Within MS1, CoFe₃N₄ in Fmm2, orthorhombic (remark: doubtful: it includes the strain energy of another functional's geometry) is found to have an energy relative to the ordered Pc structure of 0.028 meV atom⁻¹.